Simulation summary

GGA-PBEsol run on rhombohedral LaCrO3, uniaxial ε_[0001] = +1.5%, ε⊥ = 0 finished: maximum atom-resolved spin moment = 2.546 Bohr magnetons, E_strain = 2.140 meV/atom, uniaxial stress (+ tensile, − compressive) = 4.394 GPa; vs measured: unstrained LaCrO3 (Pnma): ordered moment = 2.45 μB (for Cr, 4.2 K)